Simulation summary

With r2SCAN+rVV10, we obtain for an Al atom (in a molecule with no bond to the surface; bonded to 3 H and N) of intact adsorbed AlH3(NMe3) on α-cristobalite SiO2 (101) with silanol number α_OH = 4.9 nm⁻² (single silanols) (surface coverage 0.61 nm⁻²) a shortest bond length Al-H of 1.59 Å, a longest bond length Al-H of 1.62 Å, a bond length Al-N of 1.99 Å and a height above the adsorbate-free surface's top heavy atom of 2.6 Å.
With r2SCAN molecular dynamics, we obtain for the recoil ejection of AlF from the surface of α-phase Al2O3(0001), bare before modification, O replaced by 2 F, 7.3 per nm² (AlF pushed outward along the surface normal as a whole, 1 Al-O and 2 Al-F bonds to the substrate, Al 0.88 Å under the highest atom, 1.37 nm² surface cell, 0 K) (remark: not checked against measurements) an outward kinetic energy left to the AlF3 once it has escaped (estimated after a recoil of 8.51 eV) of 0.09 eV, an outward kinetic energy left to the AlF3 once it has escaped (estimated after a recoil of 9.009 eV) of 0.65 eV, an outward kinetic energy left to the AlF3 once it has escaped (estimated after a recoil of 11.63 eV) of 2.74 eV and an outward kinetic energy left to the AlF3 once it has escaped (estimated after a recoil of 17.1 eV) of 5.79 eV.